With EAM (force field), we obtain for Co2PdNi3 [P2/m, #10] a bulk modulus of 169 GPa.